Simulation summary

Formula & Space group & System & Method & Result \\
\hline
carbon diselenide & Pna2$_1$ & - & G0W0+BSE & ground-state direct-exciton binding energy 1.581 eV; energy of the first bright exciton 3.140 eV; refractive index at 589 nm including excitonic effects 2.127 \\
C4H4O2 & P21 & +2% biaxial strain in the (001) plane & G0W0+BSE & ground-state direct-exciton binding energy 2.920 eV; energy of the first bright exciton 5.363 eV; refractive index at 589 nm including excitonic effects 1.587 \\
C10H10O4Te2 & P-1 & - & HSE06+BSE & ground-state direct-exciton binding energy 1.132 eV; energy of the first bright exciton 2.565 eV \\
Li$_6$PO$_5$I & F$\bar{4}$3m & +2% (001) biaxial strain & G0W0+BSE & ground-state direct-exciton binding energy 0.744 eV; energy of the first bright exciton 7.490 eV; refractive index at 589 nm including excitonic effects 1.756 \\
C4H20B4Cl2N2O6 & P-1 & at 2 GPa & HSE06+BSE & ground-state direct-exciton binding energy 2.131 eV; energy of the first bright exciton 3.738 eV; refractive index at 589 nm including excitonic effects 1.737 \\
C$_4$H$_{12}$I$_4$N$_2$ & P$\bar{1}$ & - & G0W0+BSE & ground-state direct-exciton binding energy 1.385 eV; energy of the first bright exciton 3.354 eV \\
TlSrF3 & Pm-3m & - & HSE06+BSE & ground-state direct-exciton binding energy 1.117 eV; energy of the first bright exciton 4.775 eV; absorption edge at α = 10 μm⁻¹ 4.552 eV; reflectance R at λ = 589 nm 7.836 %; refractive index at a wavelength of 589 nm 1.778 \\
SrZrTeO$_6$ & P312 & - & G0W0+BSE & ground-state direct-exciton binding energy 0.931 eV; refractive index at 589 nm including excitonic effects 1.894 \\